First-principles data

CaPd5P (space group P4/mmm)
functional: DFT (r2SCAN)
permittivity at 633 nm (ε1): 1.4
permittivity at 633 nm (ε2): 23

Zr2Au3Zn3 (space group R3m)
functional: DFT (r2SCAN)
permittivity at 633 nm (ε1): 1.9
permittivity at 633 nm (ε2): 17

Sr2Ca2Pd3 (space group C2/m)
functional: DFT (r2SCAN)
permittivity at 633 nm (ε1): -5.0
permittivity at 633 nm (ε2): 9.2

Ta4Rh5Ir4 (space group I4/m)
functional: DFT (r2SCAN)
permittivity at 633 nm (ε1): 7.4
permittivity at 633 nm (ε2): 31

Sc2HfCuAu2Zn3 (space group Amm2)
functional: DFT (r2SCAN)
permittivity at 633 nm (ε1): -4.5
permittivity at 633 nm (ε2): 23

LiY2Ir (space group Fm-3m)
functional: DFT (r2SCAN)
permittivity at 633 nm (ε1): 0.11
permittivity at 633 nm (ε2): 11

PdZnInGa (space group Cm)
functional: DFT (r2SCAN)
permittivity at 633 nm (ε1): -13
permittivity at 633 nm (ε2): 27

CaCu2Al3 (space group Cmcm)
functional: DFT (r2SCAN)
permittivity at 633 nm (ε1): 2.9
permittivity at 633 nm (ε2): 31

ZrVSn (space group I4/mmm)
functional: DFT (r2SCAN)
permittivity at 633 nm (ε1): 4.9
permittivity at 633 nm (ε2): 22

TiNi5P (space group P4/mmm)
functional: DFT (r2SCAN)
permittivity at 633 nm (ε1): 0.79
permittivity at 633 nm (ε2): 33

PtCuAg (space group I4mm)
functional: DFT (r2SCAN)
permittivity at 633 nm (ε1): -6.8
permittivity at 633 nm (ε2): 20

La2YBi3 (space group I4/mmm)
functional: r2SCAN+rVV10
permittivity at 633 nm (ε1): 11
permittivity at 633 nm (ε2): 11

Hf4Ru5Ga (space group P4/mmm)
functional: DFT (r2SCAN)
permittivity at 633 nm (ε1): 8.5
permittivity at 633 nm (ε2): 21

Ta4NbCr (space group P4/mmm)
functional: DFT (r2SCAN)
permittivity at 633 nm (ε1): 0.59
permittivity at 633 nm (ε2): 18

La6N5F (space group C2/m)
functional: DFT (r2SCAN)
permittivity at 633 nm (ε1): 2.7
permittivity at 633 nm (ε2): 0.75

PdPt5Bi (space group P4/mmm)
functional: DFT (r2SCAN)
permittivity at 633 nm (ε1): -15
permittivity at 633 nm (ε2): 24